Simulation summary

formula & system & method & W–O nearest-neighbour bond length for charge -1 [angstrom] & W off-site displacement, q = -1 [angstrom] & W–O nearest-neighbour bond length for charge -2 [angstrom] & W off-site displacement, q = -2 [angstrom] & W–O nearest-neighbour bond length for charge -5 [angstrom] & W off-site displacement, q = -5 [angstrom] \\
\hline
trigonal YOF & W at the Y position (W$_\text{Y}$) & DD-RSH-CAM & 2.05 & 0.89 & 2.05 & 1.03 & 2.08 & 0.65 \\